Within r²SCAN, trigonal WReS3Se (P3m1) is found to have a density of states within about 0.4 eV of the Fermi energy of 0.390 states/eV per atom.
Within rev-vdW-DF2, monoclinic Sn3PbGe4Si4 (Cm) is found to have a density of states within about 0.4 eV of the Fermi energy of 0.065 states/eV per atom.
monoclinic WTi3O8 (C2/m) ((010) plane strained biaxially by +1.5%) was studied in LDA, where its density of states within about 0.4 eV of the Fermi energy equals 0.460 states/eV per atom and its max. atomic spin moment ms equals 0.000 Bohr magnetons.
cubic molybdenum(IV) selenide (Pa-3) was studied in SCAN, where its density of states within about 0.4 eV of the Fermi energy equals 0.139 states/eV per atom, its spin polarization near EF equals -63.11 % and its max. atomic spin moment ms equals 2.125 Bohr magnetons.